DFT results

bare Ru(0001) versus amorphous SiO2 with 4.1 OH per nm², initial uptake of tricarbonyl(trimethylenemethane)ruthenium after the inhibitor thiophene (100 Pa; a full layer wherever it stays), precursor at 10 Pa
functional: transition-state theory on r2SCAN+rVV10 (no better than guessing on published processes)
remark: this method missed its lab check on sticking probabilities; first steps on ideal surfaces, not a film's selectivity; one patch of a glass that a learned potential made; the reference surface relaxed to a lower form; the slab has a lower form; this approach missed its lab check on selectivity; uptake on Ru(0001) may be too high
log10 of the uptake rate on Ru(0001) over that on SiO2 (150 °C): 5.6